DFT results

[DFT-HSE06] Cr2W, film, in (10-10) orientation,, roughly 8 angstroms thick: calculated energy gap = 0.00 eV
[HISS] Sn2Pd4Mg in R-3m, #166, (0001) slab, 21.7 Å thick film (remark: doubtful: it includes the strain energy of another functional's geometry): surface energy γ = 0.63 J m⁻²
[DFT-PBEsol] GaY2Te in R-3m, #166: Debye temperature from elastic wave velocities = 253.4 K
[BEEF-vdW] RuTi3 in Fm-3m, #225: calculated energy gap = 0.00 eV